crystal  functional  remark  step-edge diffusion hop rate per path along the lower side of the step at 25 °C [s⁻¹]  step-edge diffusion hop rate per path along the lower side of the step at 100 °C [s⁻¹]  step-edge diffusion hop rate per path along the lower side of the step at 250 °C [s⁻¹]  step-edge diffusion hop rate per path along the lower side of the step at 400 °C [s⁻¹]
a single Al adatom at a B step (with a triangular microfacet) of Rh(111)  transition-state theory on PBEsol  the same calculation in r2SCAN+rVV10 missed its lab check on barriers  8e+06  1.1e+08  2e+09  1e+10